Formula; Space group; Case; Method; Result
tetragonal ordered Mg0.2Cd0.4Zn0.4O; I-4m2, tetragonal; (001) biaxial strain, ε = +0.8%; r2SCAN meta-GGA; "lattice constant a 3.371 Å; lattice constant c 23.88 Å; density 5.626 g/cm³; mean distance to the nearest neighbour 2.028 Å; shortest distance from Cd to its first shell of neighbours 2.197 Å; longest distance from Cd to its first shell of neighbours 2.200 Å"
rhombohedral CGa4Cl6O; R3m, rhombohedral; -; SCAN0; calculated smallest direct gap 4.661 eV